DFT results

wurtzite GaN (P63mc), W on Ga's site, charge +2, spin 1/2, about Cs symmetry, nucleus: Ga with 4 N at 1.92 to 2.03 Å, 3.27 Å from the atom with the most spin, mean of 2 alike | HSE06 hybrid DFT (remark: the isotropic part lacks core polarization) | principal ⁶⁹Ga hyperfine value (smallest in size) 36.5 MHz | principal ⁶⁹Ga hyperfine value (middle in size) 37.2 MHz | principal ⁶⁹Ga hyperfine value (largest in size) 43.7 MHz
monoclinic gallium sesquioxide, complex of a Ti-on-Ga substitution and the Ga vacancy (Ti_Ga–V_Ga), charge +1, spin 1/2, on the Ga site with 4 O at a mean 1.84 Å and the Ga site with 4 O at a mean 1.84 Å, about C2 symmetry, nucleus: Ga with 4 O at 1.82 to 1.87 Å, 3.53 Å from the atom with the most spin, mean of 2 alike | HSE06 hybrid DFT (remark: the ground state is unsure; may be spin-contaminated; the isotropic part lacks core polarization) | principal ⁶⁹Ga hyperfine value (smallest in size) 47.2 MHz | principal ⁶⁹Ga hyperfine value (middle in size) 49.9 MHz | principal ⁶⁹Ga hyperfine value (largest in size) 51.7 MHz